| Formula | Theory | Remark | Result |
|---|---|---|---|
| amorphous Al$_{0.53}$Nb$_{0.36}$Si$_{0.11}$O$_{1.915}$ | r2SCAN with HSE06's shift | a learned potential made the glass | calculated Tauc gap 4.31 eV; n at 633 nm 1.900 |
| amorphous As24Ge21Te30Se25 | r2SCAN with HSE06's shift | a learned potential made the glass; this method failed a lab check: Tauc gap, between like materials | calculated Tauc gap 0.841 eV |
| amorphous Sn76W14Zn10 oxide | r2SCAN with HSE06's shift | a learned potential made the glass | calculated Tauc gap 3.01 eV; n at 633 nm 2.047 |
| amorphous Hf$_{0.91}$Sc$_{0.09}$O$_{x}$N$_{y}$ (N/(N+O) = 0.5) | r2SCAN with HSE06's shift | a learned potential made the glass | calculated Tauc gap 3.16 eV; n at 633 nm 2.481 |
| amorphous Si$_{0.87}$Ca$_{0.13}$O$_{x}$N$_{y}$ (N/(N+O) = 0.43) | r2SCAN with HSE06's shift | a learned potential made the glass | calculated Tauc gap 5.18 eV; n at 633 nm 1.729 |
| amorphous Ge25Sb18Se57 | r2SCAN with HSE06's shift | a learned potential made the glass; this method failed a lab check: Tauc gap, between like materials | calculated Tauc gap 1.18 eV |
| amorphous Zr$_{0.8}$La$_{0.2}$O$_{1.9}$ | r2SCAN with HSE06's shift | a learned potential made the glass | calculated Tauc gap 5.23 eV; n at 633 nm 2.151 |
| amorphous Hf$_{0.68}$Lu$_{0.32}$O$_{1.84}$ | r2SCAN with HSE06's shift | a learned potential made the glass | calculated Tauc gap 5.47 eV; n at 633 nm 2.054 |